Q: What does r²SCAN on HSE06 geometries give for Zn-site Li (Li_Zn) in IGZO in P2/m (Ga and Zn ordered in rows, charge +1, spin 1, about C1 symmetry, nucleus: O with 1 Ga at 1.91 Å, 1 Li at 1.97 Å and 1 Zn at 2.03 Å, with the most spin, mean of 2 alike)?
A: The ¹⁷O quadrupole coupling constant is -9.61 MHz and the N↑ − N↓ in the atom's Voronoi cell is 0.665 electrons.

Task: estimate the LAK + Boltzmann transport with a constant relaxation time result for epsilon-Au3In (r²SCAN meta-GGA geometry, axes labelled b, c, a from longest to shortest) (remark: the same calculation in r2SCAN missed its lab check on Hall coefficients for a constant mean free path; the mean Hall coefficient's sign depends on the scattering that is assumed).
Answer: ordinary RH (B ∥ a, B → 0, 295 K) -0.715 ×10⁻¹⁰ m³/C, weak-field ordinary Hall coefficient at 295 K with the magnetic field along the b axis -0.142 ×10⁻¹⁰ m³/C, ordinary Hall coefficient R0 in the low-field limit (T = 295 K, H ∥ c, negative for electrons) -0.011 ×10⁻¹⁰ m³/C and ordinary ⟨RH⟩ (295 K, B → 0, orientation average) -0.289 ×10⁻¹⁰ m³/C

Q: What does rev-vdW-DF2 give for the band of the antisymmetric C-H stretch of CH2 bonded to C and Si (mixed with the antisymmetric C-H stretch of CH2 bonded to two C; one mode per cell) at the reacting site after the step O-H* + Si(nPr)Cl3 → O-Si(nPr)Cl2* + HCl on amorphous SiO2 with 4.1 OH per nm² (1.5 nm² cell) (remark: not checked against measurements; one small patch, and a learned potential made the glass; the product may have lower forms)?
A: The out-of-plane IR intensity per cell is 5.3 km/mol.

Q: What does r²SCAN+rVV10 give for hexagonal wurtzite Al0.67Sc0.33N having Mg on 12.5% of its cation sites and compensating vacancies on 4.17% of its N sites (single-domain, fully relaxed Al26Sc16Mg6N46 supercell, one special quasi-random structure)?
A: The e33^clamped-ion is -0.31 C/m², the ion-relaxation contribution to e33 is 3.12 C/m² and the elastic constant C33 without internal-strain relaxation is 328 GPa.

Q: What does DD-r²SCAN give for Si-site Al (Al_Si) in hafnium silicate in I41/amd (net spin moment: 1 μB for charge 0, 0 μB for charge -1) (remark: the same atoms are lower as another defect)?
A: The offset ΔQ of the potential energy curve minima for charge states 0 and -1 is 3.13 amu^½ Å and the maximum ionic displacement between the 0 and -1 charge states is 0.19 Å.

Q: What does optB88-vdW//rev-vdW-DF2 give for the elementary step cyclo[CH(SiH3)CHCHCHCH]* → cyclo[CH(SiH2)CHCHCHCH]* + H* on the Ni/Si-terminated NiSi(111) surface (remark: not checked against measurements)?
A: The ΔrE for separately adsorbed species is -0.80 eV.

Task: estimate the optB86b-vdW on r²SCAN geometries result for dissolved Co in TiAl3 in I4/mmm (rich limits set by the pure elements or spontaneous vacancies, ignoring other compounds) (remark: the same calculation in r2SCAN missed its lab check; this route is in doubt).
Answer: equilibrium activation energy for diffusion by the Al vacancy mechanism, relative to its most stable site (Ti-rich limit) 2.77 eV and Al-rich equilibrium activation enthalpy of diffusion via V_Al, with its most stable site as the zero of energy 4.47 eV

Q: What does r²SCAN give for AlN (wurtzite), Ca content 16.7% and Hf content 16.7% of cation sites ((0001) layer biaxially strained by +2%, one Al32Ca8Hf8N48 quasirandom cell, no configurational averaging) (remark: not checked against measurements)?
A: The static dielectric constant in the c-plane, strain-clamped is 10.05 and the c-axis static dielectric constant, strain-clamped is 13.28.

Q: What does r²SCAN give for vacant O site in amorphous In–Ga–Zn oxide (In:Ga:Zn = 1:2:1) (averaged over all O with 3 Ga and 1 Zn nearest neighbours) (remark: a learned potential made the glass; not checked against measurements)?
A: The energy relative to the average O site, charge +2 is -0.18 eV.

Task: estimate the r²SCAN+rVV10 result for Ca-substituted perovskite SrTiO3 (4 Ca on Sr sites per 8 formula units) (one quasi-random cell, (001) film at -3% biaxial strain, space group P42mc, pseudocubic axes a ≤ b) (remark: not checked against measurements; the perovskite cell's tilts and polarity may come from its cation order; for one orientation of the dopants).
Answer: average cation–anion–cation bond angle between linked octahedra 159.1 °

Task: estimate the HSE06 (partly with r²SCAN force constants) + T-matrix and Boltzmann transport result for Si-site Pt (Pt_Si) in 3C-silicon carbide in F-43m (charge state +2, free-carrier scattering neglected, defect concentration 1 × 10²⁰ cm⁻³) (remark: the same calculation in r2SCAN missed its lab check on dopants that give free carriers; the defect's scattering is probably a little low; from a small supercell, whose images affect the defect strongly).
Answer: relative decrease in lattice thermal conductivity κL at room temperature 68 % and Δ(1/κ) at room temperature 4.0 m K/kW

Task: estimate the LAK on r²SCAN geometries result for an O atom (bonded to 2 In and 2 Zn; 3.03 Å from the defect) at an O vacancy holding one H (charge +1; as H on metal; the missing O was bonded to 3 In and 1 Zn; nearest metals Zn at 1.8 Å, In at 2.2 Å, In at 2.3 Å, In at 2.5 Å and In at 3.6 Å) in a-In–Ga–Zn–O with cation ratio In:Ga:Zn = 5:1:3 (remark: such values missed their lab check; a learned potential made the glass; the sign means little, as η is near 1).
Answer: nuclear quadrupole coupling constant C_Q of ¹⁷O -2.16 MHz

Q: What does r²SCAN + harmonic transition-state theory give for a Si dangling bond with two C back-bonds and one N back-bond near the nitridated SiO2/4H-SiC(11-20) interface (0.6 Å into the 4H-SiC from interface 1, total charge 0, reaction: Si• + H2O → Si-OH + H) (remark: one path at one site in one model; an end point may not be fully relaxed; more than one step, with one saddle converged; the path dips below its end; only H's modes are counted; no tunnelling; not checked against measurements)?
A: The kr,H/kr,D at 125 °C is 1.1 and the kr,H/kr,D at 400 °C is 1.3.

Task: estimate the PBEsol ΔSCF on r²SCAN geometries result for a C–C defect pair (C_O–C_O) in bixbyite indium oxide in Ia-3 (charge +2, atom: O with 4 In at 2.10 to 2.28 Å, 3.3 Å from the defect) (remark: such values missed their lab check).
Answer: change in oxygen 1s binding energy from its perfect-crystal value 1.04 eV

Q: What does r²SCAN-D4//PBE0-D3(BJ) give for the gas-phase reaction MoCl5(OMe) → MoCl5 + OMe (remark: not checked against measurements)?
A: The bond dissociation enthalpy (BDE) at 298 K is 208.3 kJ/mol.

Task: estimate the GGA-PBEsol result for Co-doped Pbcn HfO2 (9.38 cat.% Co) with compensating O vacancies on 4.69% of O sites (0 GPa, Hf29Co3O61 quasirandom supercell, single configuration) (remark: not checked against measurements).
Answer: shortest edge length of the pseudo-cubic unit cell 4.906 Å, intermediate-length cell edge in the pseudocubic setting 5.195 Å and longest pseudocubic lattice parameter 5.685 Å